Calculated properties

SSeZr, 2D sheet by PBEsol (remark: doubtful) => electron affinity 5.25 eV
Ga6SSe2Te3, 2D sheet, biaxial in-plane strain ε = +2% by HSE06@PBE (remark: doubtful) => electron affinity 4.06 eV
SnSb2Se2Te2, sheet, +1.6% uniaxial strain along a shortest lattice vector by PBE (remark: doubtful) => electron affinity 4.47 eV
CrGeTe3, 2D sheet by r2SCAN => electron affinity 4.54 eV
Cl3Y, 2D sheet by LDA+U => electron affinity 3.60 eV
PbO, sheet, +1% biaxial strain in its plane by PBEsol => electron affinity 2.13 eV
Bi5SbSeTe8, 2D sheet, uniaxial ε = +0.75% along the shortest lattice translation by LDA => electron affinity 4.76 eV
ReS4V, 2D sheet by PBEsol => electron affinity 4.56 eV
GaIn5Se4Te2, 2D sheet, biaxial in-plane strain ε = +3% by revPBE (remark: doubtful) => electron affinity 4.36 eV
ordered MoTe1.5S0.5, 2D sheet, biaxial in-plane strain ε = +2.4% by HSE06@PBE (remark: doubtful) => electron affinity 3.66 eV
ordered SnSeTe0.25S0.75, 2D sheet, in the unit cell of Zr4Se4TeS3 by PBE => electron affinity 5.13 eV
ordered SnS1.5Se0.5, 2D sheet, uniaxial ε = +3% along the shortest lattice translation by LDA => electron affinity 5.64 eV
S2V, 2D sheet, biaxial in-plane strain ε = +3% by PBEsol+U => electron affinity 6.33 eV
HfSe3, 2D sheet, in the unit cell of HfTe3 by PBE => electron affinity 4.51 eV
Bi3SbTe6, sheet, +1.2% biaxial strain in its plane by PBE => electron affinity 4.48 eV
Cl2PSbSn2, 2D sheet by PBEsol (remark: doubtful) => electron affinity 4.33 eV